Computed values

orthorhombic NiRb₅O₄ [Pbca]; r2SCAN+U; atomic volume 22.2 Å³ per atom
hexagonal NdLa₂Te₃ [P-62m]; DFT-r2SCAN; atomic volume 34.2 Å³ per atom
Hf4Ru7As6 [Amm2]; DFT-r2SCAN; atomic volume 16.3 Å³ per atom
monoclinic V₆Ti₄TlCsO₂₄ [P2₁]; r2SCAN+U; atomic volume 15.3 Å³ per atom
La2NiTiO6 [P21/m]; r2SCAN+U; atomic volume 12.2 Å³ per atom
Rh2WO6 [Pbcn]; r2SCAN+U; atomic volume 10.6 Å³ per atom
monoclinic Ca₆As₂Se₃ [C2/m]; r2SCAN+rVV10; atomic volume 29.1 Å³ per atom
rhombohedral AlSi₂P [R3m]; DFT-PBEsol; atomic volume 20.4 Å³ per atom